Simulation summary

r2SCAN + one-dimensional multiphonon theory with HSE06 coupling predicts that Ag on Si's site in beta-Si3N4 in P63/m (net spin 2 μB at charge -1 and 1 μB at charge -2) (remark: from an extrapolated curve; other routes probably dominate; such values missed their lab check badly, and real capture can be far faster) has a σp(T = 300 K) for direct multiphonon capture of a hole at a defect of charge -2 of 7.6e-16 cm².

r2SCAN + one-dimensional multiphonon theory with HSE06 coupling gives C on O's site next to interstitial H in monoclinic HfO2 in P21/c (on the O site with 3 Hf neighbours at a mean 2.08 Å, net spin 0 μB at charge +3 and 1 μB at charge +2, in a metastable form at charge +3) (remark: it has rearranged away from the named sites; one charge is never the lowest (negative U); the carrier changes its orbital on the way; one vibration describes it poorly; from an extrapolated curve; near or past the s-wave limit, so it only shows fast capture; such values missed their lab check badly, and real capture can be far faster) a σn(T = 300 K) for direct multiphonon capture of an electron at a defect of charge +3 of 4.4e-14 cm².